Si-site In impurity at the basal 30° Shockley partial dislocation with C core in hexagonal silicon carbide [P6_3mc, #186] (4H polytype, Burgers vector 1/3⟨1-100⟩, line along ⟨11-20⟩, glide plane (0001), core structure: glide set, with its core atoms paired along the line, one defect per 12.3 Å of line) was studied in r2SCAN (remark: this method missed its lab check in Si), where its segregation energy to the dislocation with E_F at VBM + 0.44 eV, sign chosen so that positive means attraction equals 1.24 eV and its segregation energy to the dislocation with E_F at VBM + 1.85 eV, sign chosen so that positive means attraction equals 0.93 eV.
Within r2SCAN, C substituting for Si at the Lomer dislocation in cubic silicon [Fd-3m, #227] (Burgers vector 1/2⟨110⟩, line along ⟨110⟩, glide plane (001), core structure: 5/7 ring, one defect per 15.4 Å of line) (remark: this method missed its lab check; the crystal between the cell's cores is strongly sheared) is found to have a segregation energy to the dislocation with E_F at VBM + 0.21 eV, sign chosen so that positive means attraction of 1.87 eV and a segregation energy to the dislocation with E_F at VBM + 0.54 eV, sign chosen so that positive means attraction of 1.87 eV.
Within r²SCAN on PBEsol geometries, indium replacing molybdenum at the pure edge (1/2)⟨111⟩ dislocation in cubic molybdenum [Im-3m, #229] (Burgers vector 1/2⟨111⟩, line along ⟨112⟩, glide plane (110), one defect per 7.7 Å of line) (remark: this method missed its lab check in other metals) is found to have a segregation energy to the dislocation, sign chosen so that positive means attraction of 1.12 eV.
Within dielectric-dependent r²SCAN hybrid on r²SCAN geometries, As_Ga substitutional defect at a 30° Shockley partial with Ga core in cubic gallium(III) arsenide [F-43m, #216] (Burgers vector 1/6⟨112⟩, line along ⟨110⟩, glide plane (111), core structure: glide set, with its core atoms paired along the line, one defect per 16.0 Å of line) (remark: the same calculation in r2SCAN missed its lab check in Si; includes the potential of a charged line, which depends on the cell) is found to have a dislocation binding energy with the Fermi level at the middle of the band gap, positive if attractive, defect charge +1 in the bulk and +2 at the dislocation core of 1.44 eV.
Within r2SCAN, the Ge vacancy at the 30° Shockley partial in Ge [Fd-3m] (Burgers vector 1/6⟨112⟩, line along ⟨110⟩, glide plane (111), core structure: glide set, with its core atoms paired along the line, one defect per 16.1 Å of line) (remark: this method missed its lab check in Si) is found to have a dislocation binding energy with the Fermi level at the middle of the band gap, positive if attractive, defect charge -2 in the bulk and -1 at the dislocation core of 1.25 eV, a defect–dislocation binding energy for q = 0, positive for attraction of 1.24 eV, a defect–dislocation binding energy for q = -1, positive for attraction of 1.22 eV and a defect–dislocation binding energy for q = -2, positive for attraction of 1.11 eV.
Within r²SCAN on PBEsol geometries, N on an interstitial site at the 90° (edge) 1/2⟨110⟩ dislocation in cubic iridium [Fm-3m, #225] (Burgers vector 1/2⟨110⟩, line along ⟨112⟩, glide plane (111), one defect per 9.4 Å of line) (remark: this method missed its lab check in other metals; the core shifts or is rebuilt, so it depends on the defects' spacing) is found to have a segregation energy to the dislocation, sign chosen so that positive means attraction of 2.43 eV.